First-principles data

Calculations on a C_i^0 center in orthorhombic Ta3W13 (Amm2, no. 38) (periodic cell with 32 atoms) with HSE12s yield an average DOS within approximately ±0.4 eV of the Fermi level of 0.301 states/eV per atom.

With r2SCAN+SOC, we obtain for a V_Mg^0 center in rhombohedral Au4Mg2SrY (R-3m, no. 166) (32-site supercell, all Δμ = 0 relative to the elemental phases) (remark: doubtful) a defect formation enthalpy ΔH_f of 1.47 eV.

With LDA, we obtain for monoclinic Ag2Au8GaIn (C2/m, no. 12) an average DOS within approximately ±0.4 eV of the Fermi level of 0.293 states/eV per atom.

In the lab, bulk Nb3S4 (P63/m) shows a band gap of 0 eV (a metal, no gap). Calculations on a sheet of Nb3S4 (P-3m1) (1 layer) with vdW-DF3-opt2 yield a calculated band gap E_g of 0.00 eV.

Calculations on cubic Ba4O3S (P-43m, no. 215) with PBEsol yield a B_0 of 47 GPa.

With r2SCAN, we obtain for a Pb_Sn center in monoclinic Cu2SnTe3 (Cm, no. 8) (1 out of 5) a length of lattice vector a of 7.502 Å, a cell length b of 13.04 Å, a c of 4.367 Å, an average bond length at the dopant site (4 nearest neighbors) of 2.953 Å and a change in average atomic volume of 0.761 %.

Calculations on a (100)-oriented surface of monoclinic Ag2Al (C2/m, no. 12) (slab thickness = 14.8 Å) with r2SCAN yield an average DOS within approximately ±0.2 eV of the Fermi level of 0.281 states/eV per atom.

Calculations on a (10-10)-oriented surface of hexagonal Cu3Ti (P63/mmc, no. 194) (slab thickness = 9.2 Å) with HISS yield an average DOS within approximately ±0.2 eV of the Fermi level of 0.414 states/eV per atom.

With evGW0@r2SCAN, we obtain for tetragonal AlN3Sc2 (I4/mmm, no. 139) a calculated band gap E_g of 1.15 eV.

With r2SCAN, we obtain for Pd3In4 (C2/m) a cell length b of 4.219 Å, a c of 10.10 Å, a density ρ of 8.736 g/cc, an average nearest-neighbor distance of 2.725 Å and an average nearest-neighbor distance around In (CN = 6) of 2.817 Å.

With r2SCAN, we obtain for a Se_S^0 center (site 7 of 7) in monoclinic Mo3S7SeW (Cm, no. 8) (24-site supercell, all Δμ = 0 relative to the elemental phases) (remark: doubtful: it includes the strain energy of another functional's geometry) a defect formation enthalpy ΔH_f of 0.47 eV.

Calculations on MnFe2Ni2 (R-3m) with PBEsol yield an average DOS within approximately ±0.4 eV of the Fermi level of 1.402 states/eV per atom, a spin polarization P close to the Fermi level of 0.83 % and a maximum site-projected spin moment of 2.327 μB.

With HSE06, we obtain for tetragonal As8AuCa4Mg2Pd5 (P-42m, no. 111) (distant dopant pair) an average DOS within approximately ±0.4 eV of the Fermi level of 0.302 states/eV per atom.

With r2SCAN, we obtain for the (010) surface of monoclinic ScOF (P21/c) (10.2 Å film) an E_surf of 2.22 J/m2.

Calculations on the (010) surface of Cd2HgTe3 (Cc) (13.8 Å film) with HISS yield an ionisation energy of 5.87 eV.

With r2SCAN, we obtain for a (11-20)-oriented surface of hexagonal AlPt2Y (P63/mmc, no. 194) (slab thickness = 10.8 Å) an average nearest-neighbor distance of 2.629 Å, a z_max − z_min of the slab's atomic positions of 8.568 Å and a min. internuclear distance of 2.518 Å.

Calculations on Hg substituting for Ga (5-fold site) in SrAu2Ga2 (Cmme) (1 in 12) with GAM yield an average DOS within approximately ±0.4 eV of the Fermi level of 0.451 states/eV per atom.

Calculations on Hf substituting for Ti (site 4 of 5) in Ti5GeSi2 (Ama2) (1 in 20) with r2SCAN yield an average DOS within approximately ±0.4 eV of the Fermi level of 0.638 states/eV per atom.

With HSE06+D3(BJ), we obtain for Hf3Ta2S6Se4 (Cm) a calculated band gap E_g of 0.00 eV.

With r2SCAN, we obtain for a Ge_N center in trigonal cesium nitrite (CsNO2) (P3121, no. 152) (16.7% Ge doping) a c of 7.932 Å, an average bond length at the dopant site (2 nearest neighbors) of 1.702 Å and a change in average atomic volume of 5.424 %.

Calculations on monoclinic Al3AsGa3Sb5 (Pm, no. 6) with MS-B86bl yield a calculated largest gap near E_F of 0.580 eV and a calculated energy of the lowest unoccupied state relative to the highest occupied state of 0.580 eV.

Calculations on a (11-20)-oriented surface of hexagonal CaNiSi2 (P63/mmc, no. 194) (slab thickness = 9.6 Å) with HSE06 (remark: doubtful: it includes the strain energy of another functional's geometry) yield an E_surf of 1.12 J/m2.

Calculations on the (110) surface of HgF2 (Fm-3m) (15.7 Å film) with r2SCAN+SOC yield a conduction band minimum below the vacuum level of 6.12 eV.

With PBEsol, we obtain for orthorhombic GaInSrZn2 (Imm2, no. 44) a Debye temperature from elastic constants of 273.2 K.

With rev-vdW-DF2, we obtain for a (110)-oriented surface of tetragonal Al4Ir5W (P4/mmm, no. 123) (slab thickness = 8.2 Å) (remark: doubtful) an average DOS within approximately ±0.2 eV of the Fermi level of 0.567 states/eV per atom.

With HSE06, we obtain for tetragonal Au4Ti (I4/m, no. 87) a calculated band gap E_g of 0.00 eV.

With HSE06, we obtain for Sc substituting for Ti (11-fold site) in Ti2Si3 (Fmmm) (1 in 12) an average DOS within approximately ±0.4 eV of the Fermi level of 0.273 states/eV per atom.

With PET-OMat-S (machine-learned potential), we obtain for Zn substituting for Si in ZrNi2Si2 (I4/mmm) (1 in 10) a substitutional energy of 1.53 eV.

With LDA, we obtain for a B_Ge center (site 5 of 6) in monoclinic germanium(IV) sulfide (GeS2) (Pc, no. 7) (1 out of 12) (remark: doubtful: it includes the strain energy of another functional's geometry) a substitutional energy of 0.83 eV.

With r2SCAN, we obtain for a Li_Ag center in monoclinic AgPd3Zn (C2/m, no. 12) (1 out of 6) a length of lattice vector a of 14.76 Å, a cell length b of 2.865 Å, a c of 7.269 Å, an average bond length at the dopant site (12 nearest neighbors) of 2.811 Å and a change in average atomic volume of -0.764 %.

Calculations on a (10-10)-oriented surface of hexagonal Al3CoLa3Si2 (P-62m, no. 189) (slab thickness = 18.4 Å) with SCAN+rVV10 yield an E_vac − E_F of 2.72 eV.

Calculations on trigonal GdLa2O3 (P-3m1, no. 164) with PBEsol yield a minimum optical phonon frequency ω_min at the Γ point (imaginary modes negative) of 96.09 cm-1.